{"formula": "CeCo₂Si₂", "sg": "I4/mmm", "xc": "r2SCAN", "bare intraband plasma frequency ħω_p [eV]": 3.46, "lowest of the three principal unscreened plasma energies [eV]": 3.31, "energy of the lowest plasmon mode [eV]": 16.25, "−ε′/ε″ (633 nm)": 0.06, "absorptance averaged over the solar spectrum in the opaque limit [%]": 47, "luminous transmittance T_lum for a 10 nm thin film [%]": 33}
{"formula": "Ba2Ag3Ga4Sn", "sg": "P-4m2", "xc": "r2SCAN", "bare intraband plasma frequency ħω_p [eV]": 4.29, "lowest of the three principal unscreened plasma energies [eV]": 2.83, "energy of the lowest plasmon mode [eV]": 11.18, "−ε′/ε″ (633 nm)": 0.33, "absorptance averaged over the solar spectrum in the opaque limit [%]": 38, "luminous transmittance T_lum for a 10 nm thin film [%]": 29}